{"formula": "orthorhombic perovskite CaVO3", "xc": "r²SCAN+U", "single-crystal elastic constant C11 [GPa]": 307, "single-crystal elastic constant C12 [GPa]": 133, "single-crystal elastic constant C13 [GPa]": 137, "single-crystal elastic constant C22 [GPa]": 295, "single-crystal elastic constant C23 [GPa]": 111, "single-crystal elastic constant C33 [GPa]": 308}
{"formula": "orthorhombic Cl8 Li3 Os1", "sg": "C222, #21", "xc": "DFT (r2SCAN)", "splitting between the top valence band and the next same-spin band [eV]": 0.00}